First-principles data

InAl₅P₆ in C222, neutral interstitial copper atom, 24-atom supercell, referenced to the pure elements
functional: PET-OMat-S (machine-learned potential)
formation energy: 1.26 eV

HgZn7S4Te4 in P3m1, neutral Cu interstitial, 48-atom cell, from the pure elements
functional: HSE06
remark: doubtful: it includes the strain energy of another functional's geometry
formation energy: 1.41 eV

Pt₄PdCu₄ in I4/mmm, neutral interstitial hydrogen atom, 27-atom supercell, referenced to the pure elements
functional: HSE06
remark: doubtful: it includes the strain energy of another functional's geometry
formation energy: 0.10 eV

RuO2 in P42/mnm, neutral H interstitial, 24-atom cell, O-rich
functional: rev-vdW-DF2
remark: doubtful: it includes the strain energy of another functional's geometry
formation energy: 0.03 eV

La₂GeBr₂ in P-3m1, neutral interstitial bromine, 35-atom supercell, referenced to the pure elements
functional: TM
remark: doubtful: it includes the strain energy of another functional's geometry
formation energy: -0.76 eV

Ba₂YAg₃Bi₄ in P-4m2, neutral barium-site vacancy, 30-atom supercell, referenced to the pure elements
functional: PBEsol
formation energy: 2.46 eV

TaOCl2Br in C2/m, neutral Ta vacancy, 30-atom cell, from the pure elements
functional: r²SCAN+rVV10
formation energy: 11.51 eV

Cs3KS2 in P-4m2, neutral Cs-on-K antisite, 24-atom cell, from the pure elements
functional: PBEsol
formation energy: -0.11 eV

C15 ScCo₂, neutral scandium antisite on the cobalt site, Sc-rich case, periodic cell with 24 atoms
functional: r2SCAN
formation energy: 1.05 eV

CrNi6Sb in P4/mmm, neutral H interstitial, 32-atom cell, from the pure elements
functional: PBEsol
formation energy: -0.19 eV

CaMg₂LaAg₄ in R-3m, neutral silver antisite on the calcium site, 32-atom supercell, referenced to the pure elements
functional: r2SCAN
formation energy: 0.89 eV

Hf3Zr3AlBi2 in P-62m, neutral Zr-on-Bi antisite, 27-atom cell, from the pure elements
functional: PBEsol
formation energy: 2.98 eV

ZrIrAs in P31m, neutral arsenic antisite on the iridium site, 27-atom supercell, referenced to the pure elements
functional: HSE06
remark: doubtful: it includes the strain energy of another functional's geometry
formation energy: 1.82 eV

WRh₃ in C2/m, neutral interstitial nitrogen atom, Rh-rich case, periodic cell with 32 atoms
functional: PET-OMat-S (machine-learned potential)
formation energy: 0.91 eV

Lu₃AlO₆ in R-3, neutral aluminum antisite on the lutetium site, 40-atom supercell, referenced to the pure elements
functional: HSE06
remark: doubtful: it includes the strain energy of another functional's geometry
formation energy: 2.75 eV

La₃NiIn₅ in P31m, neutral indium-site vacancy (9-fold site), 27-atom supercell, referenced to the pure elements
functional: HSE06
remark: doubtful: it includes the strain energy of another functional's geometry
formation energy: 1.29 eV